First-principles data

low-cristobalite SiO₂(101) carrying 4.9 single (Q³) SiOH groups per 100 Å², reaction O-AlMeCl* + H2 → O-AlHCl* + CH4 (co-reactant's ligand exchange; following O-H* + AlMe2Cl → O-AlMeCl* + CH4; the grafted Al is bonded to one O and one OH of the surface), 1.63 nm² supercell; HSE06-D3(BJ)//r²SCAN+rVV10 (remark: r2SCAN+rVV10 missed its lab check on barriers); forward barrier from the adsorbed state: 1.89 eV; energy of the transition state with respect to the infinitely separated reactants: 1.81 eV; reverse energy barrier from the product state before desorption: 2.18 eV; overall energy barrier including desorption (largest rise from any state to a subsequent one): 1.89 eV